Calculated properties

crystal & system & functional & remark & BE(In 3d5/2) relative to E$_{vac}$ of the surface prior to adsorption (single-line experimental calibration) [eV] \\
\hline
bare (111) surface of cubic bixbyite In$_{2}$O$_{3}$ & surface In atom (bonded to 5 O, and to I of the adsorbate; 0.8 Å below the adsorbate-free surface's top heavy atom) beside reacted SiH2I2 (split into H2ISi (on O) and I (on In)), coverage 0.56 × 10¹⁴ cm⁻² & r2SCAN ΔSCF on r2SCAN+rVV10 geometries & its lab check passed, but had no case like this; its calibration, in a metal, may not carry over; other products may be lower & 449.22 \\